Simulation summary

Calculations on an In atom (bonded to 5 O at 2.06 to 2.31 Å) in amorphous indium zinc oxide with an atomic In:Zn ratio of 5:1 (defect-free, quenched sample 2) with LAK on r2SCAN geometries (remark: such values missed their lab check, which had only other elements; a learned potential made the glass) yield a ¹¹⁵In quadrupole coupling C_Q (eQV_zz/h) of 200 MHz.
Calculations on an In atom (bonded to 5 O and 1 H; to 6 O without the defect; 2.23 Å from the defect) at an O vacancy holding one H (charge -1; as H on metal; the missing O was bonded to 3 In and 1 Zn; nearest metals In at 2.2 Å, In at 2.2 Å, Zn at 2.3 Å, In at 2.3 Å and Ga at 3.2 Å) in a-In–Ga–Zn–O with cation ratio In:Ga:Zn = 4:2:3 with r2SCAN meta-GGA (remark: such values missed their lab check, which had only other elements; a learned potential made the glass; it may ionize in a larger cell; metals trap two of the electrons, and in HSE06 such forms are almost never as stable as charge +1) yield a ¹¹⁵In quadrupole coupling C_Q (eQV_zz/h) of 263 MHz and a quadrupolar asymmetry parameter ηQ of 0.78.
Calculations on an In atom (bonded to 5 O; 3.34 Å from the defect) at an O vacancy holding two H (charge 0; as two H on metals; the missing O was bonded to 2 In and 1 Ga; nearest metals Ga at 1.9 Å, In at 2.3 Å, In at 2.3 Å, In at 3.5 Å and Zn at 4.0 Å) in amorphous InGaZnO4 of low density (4.75 g/cm³) with r2SCAN meta-GGA (remark: such values missed their lab check, which had only other elements; a learned potential made the glass) yield a ¹¹⁵In quadrupole coupling C_Q (eQV_zz/h) of 361 MHz and a quadrupolar asymmetry parameter ηQ of 0.37.
With HSE06 on r2SCAN geometries, we obtain for an In atom (bonded to 6 O; 3.65 Å from the defect) at an O vacancy holding one H (charge -1; as H on metal; the missing O was bonded to 3 In and 1 Zn; nearest metals Ga at 1.6 Å, In at 1.7 Å, In at 2.4 Å, Zn at 3.0 Å and In at 3.6 Å) in a-In–Ga–Zn–O with cation ratio In:Ga:Zn = 2:1:1 (remark: such values missed their lab check, which had only other elements; a learned potential made the glass; metals trap two of the electrons, and in HSE06 such forms are almost never as stable as charge +1) a ¹¹⁵In quadrupole coupling C_Q (eQV_zz/h) of -132 MHz.
Calculations on an In atom (bonded to 6 O at 2.11 to 2.55 Å) in amorphous indium zinc oxide with an atomic In:Zn ratio of 2:1 (defect-free, quenched sample 2) with HSE06 on r2SCAN geometries (remark: such values missed their lab check, which had only other elements; a learned potential made the glass; the sign means little, as η is near 1) yield a ¹¹⁵In quadrupole coupling C_Q (eQV_zz/h) of 218 MHz.
Calculations on an In atom (bonded to 6 O; 2.55 Å from the defect) at an O vacancy (charge +2; the missing O was bonded to 2 In and 1 Ga; nearest metals In at 2.4 Å, In at 2.5 Å, Ga at 3.0 Å, In at 3.2 Å and Ga at 3.4 Å) in amorphous indium gallium oxide with an atomic In:Ga ratio of 3:1 with r2SCAN meta-GGA (remark: such values missed their lab check, which had only other elements; a learned potential made the glass) yield a ¹¹⁵In quadrupole coupling C_Q (eQV_zz/h) of 234 MHz and a quadrupolar asymmetry parameter ηQ of 0.62.
Calculations on an In atom (bonded to 5 O; 3.52 Å from the defect) at an O vacancy holding one H (charge -1; as H on metal; the missing O was bonded to 1 In, 1 Ga and 1 Zn; nearest metals Ga at 1.6 Å, In at 2.2 Å, Zn at 2.9 Å, In at 3.3 Å and In at 3.5 Å) in amorphous In-Ga-Zn oxide (In:Ga:Zn = 5:1:6) with r2SCAN meta-GGA (remark: such values missed their lab check, which had only other elements; a learned potential made the glass; it may ionize in a larger cell; metals trap two of the electrons, and in HSE06 such forms are almost never as stable as charge +1) yield a ¹¹⁵In quadrupole coupling C_Q (eQV_zz/h) of -217 MHz and a quadrupolar asymmetry parameter ηQ of 0.86.
Calculations on an In atom (bonded to 5 O; 3.21 Å from the defect) at interstitial H (charge -1; as a hydroxyl; nearest metals In at 2.6 Å, In at 2.7 Å, In at 3.0 Å, In at 3.2 Å and In at 3.2 Å) in amorphous In2O3 (a-In2O3) with r2SCAN meta-GGA (remark: such values missed their lab check, which had only other elements; a learned potential made the glass; it may ionize in a larger cell; metals trap two of the electrons, and in HSE06 such forms are almost never as stable as charge +1; includes a lasting rearrangement of the glass) yield a ¹¹⁵In quadrupole coupling C_Q (eQV_zz/h) of 198 MHz and a quadrupolar asymmetry parameter ηQ of 0.19.